We ran r2SCAN+rVV10 on intermetallic CoCu₃Ni (space group Cm) (remark: doubtful: the cell and its end members may not have kept one structure) and found that its ΔE_mix vs. I4/m Co₄Ni and I4/m Cu₄Ni is 84.88 meV per atom.

We ran GGA-PBEsol on intermetallic Co₃CuNi (space group Cm) and found that its ΔE_mix vs. I4/m Co₄Ni and I4/m Cu₄Ni is 69.46 meV per atom, its polycrystalline Poisson's ratio ν (Hill average) is 0.299, its longitudinal sound velocity v_l (polycrystalline) is 6.177 km/s, its speed of sound (shear waves, polycrystal) is 3.307 km/s and its Θ_D (elastic) is 500.8 K.